* glassy InGaZnO4, O atom (neighbours Ga at 1.80 Å (which has 4 O), Zn at 1.86 Å (4 O), Zn at 1.94 Å (4 O); 2.52 Å from the defect) at an O vacancy (charge +2; the missing O was bonded to 1 In, 1 Ga and 1 Zn; nearest metals In at 1.7 Å, Zn at 2.1 Å, Zn at 3.0 Å, Ga at 3.1 Å and Ga at 3.4 Å): LAK on r²SCAN geometries (remark: such values missed their lab check; a learned potential made the glass; includes a lasting rearrangement of the glass) C_Q(¹⁷O) 4.45 MHz, quadrupolar asymmetry parameter ηQ 0.17